First-principles data

Zn3InAlO6 (R3m), neutral oxygen vacancy (site 4 of 6), relative to the pure elements, supercell of 33 atoms / PBEsol / E_form 6.1 eV
K2BiNbO6 (Fm-3m) / PBEsol / average volume per atom 13 Å3/atom